| Compound | Space group | Method | Result |
|---|---|---|---|
| Sc2CrRu5B2 | P4/mbm | DFT-r2SCAN | zz component of the Sc electric-field-gradient tensor in its principal axis system 2.36 ×10²¹ V/m²; asymmetry parameter of the electric field gradient at Sc 0.98; unsigned quadrupole coupling constant (QCC) of Sc 12.5 MHz; highest NQR transition frequency for Sc 2.41 MHz; zz component of the Cr electric-field-gradient tensor in its principal axis system -0.81 ×10²¹ V/m²; asymmetry parameter of the electric field gradient at Cr 0.00 |
| Fr₂Se₂ | Immm, No. 71 | r2SCAN with spin–orbit coupling | Eg (r2SCAN+SOC) 1.39 eV |
| Sc₁₂Ni₆Bi | Im3̄, No. 204 | DFT-r2SCAN | density of states at the Fermi energy 1.05 per eV per atom |
| Sc₅Re₂C₇ | Cmmm, No. 65 | DFT-r2SCAN | ε2 at 0.5 eV excluding the intraband (Drude) term 25; ε2 at 0.75 eV excluding the intraband (Drude) term 19; ε2 at 1 eV excluding the intraband (Drude) term 17; ε2 at 1.25 eV excluding the intraband (Drude) term 16; ε2 at 1.5 eV excluding the intraband (Drude) term 15; ε2 at 2 eV excluding the intraband (Drude) term 15 |
| BiFeSbO₆ | P312, No. 149 | r2SCAN+U | zz component of the Sb electric-field-gradient tensor in its principal axis system 4.21 ×10²¹ V/m²; asymmetry parameter of the electric field gradient at Sb 0.00; unsigned quadrupole coupling constant (QCC) of Sb 55.3 MHz; highest NQR transition frequency for Sb 16.6 MHz; zz component of the O electric-field-gradient tensor in its principal axis system -10.1 ×10²¹ V/m²; asymmetry parameter of the electric field gradient at O 0.61 |
| Sr₂Cu₂SbP | P6̄m2, No. 187 | DFT-r2SCAN | maximum ρλ over the transport axes 711 ×10⁻¹⁶ Ω m² |
| C4H4O2 | P-1 | r2SCAN+rVV10 | E above hull 358 meV atom⁻¹; cohesion energy 4.87 eV per atom; calculated density 1.46 g cm⁻³ |
| SrCaCl₂F₂ | P4/nmm, No. 129 | DFT-r2SCAN | zz component of the Sr electric-field-gradient tensor in its principal axis system 0.82 ×10²¹ V/m²; asymmetry parameter of the electric field gradient at Sr 0.00; unsigned quadrupole coupling constant (QCC) of Sr 6.07 MHz; highest NQR transition frequency for Sr 1.01 MHz; zz component of the Ca electric-field-gradient tensor in its principal axis system 0.43 ×10²¹ V/m²; asymmetry parameter of the electric field gradient at Ca 0.00 |
| Ti₅NbIr₂ | P4̄m2, No. 115 | DFT-r2SCAN | average QTAIM charge of Ti 1.04 e; average QTAIM charge of Nb 0.38 e; average QTAIM charge of Ir -2.79 e |
| K2SrZn3F12 | R-3m | DFT-r2SCAN | μ_Zn 0.22 μ_B |
| CoFeCm₂O₆ | P2₁/c, No. 14 | r2SCAN+U | E above hull 5 meV atom⁻¹; calculated density 10.34 g cm⁻³; total moment μ_tot 9 μB per formula unit; SOC-corrected formation energy -2.562 eV per atom |
| Cr5P3 | P63/mcm | DFT-r2SCAN | maximum ρλ over the transport axes 28.4 ×10⁻¹⁶ Ω m² |
| Ca₂AgBi | P4/mmm, No. 123 | r2SCAN+rVV10 | average QTAIM charge of Ca 1.35 e; average QTAIM charge of Ag -1.11 e; average QTAIM charge of Bi -1.58 e |
| La₂Ir₄CuAs₃ | P4̄m2, No. 115 | DFT-r2SCAN | unsigned quadrupole coupling constant (QCC) of Cu 2.82 MHz; highest NQR transition frequency for Cu 1.41 MHz |
| Mg₆Ag₂Zn | P3̄m1, No. 164 | DFT-r2SCAN | Ag 4d orbital occupancy per atom 9.9; occupied Ag 4d band centre relative to EF -5.48 eV; Zn 3d orbital occupancy per atom 10; occupied Zn 3d band centre relative to EF -7.72 eV |
| La₅Ag₄Au | P4/mmm, No. 123 | DFT-r2SCAN | position of the reflectivity dip 610 nm; reflectance at the dip 51 % |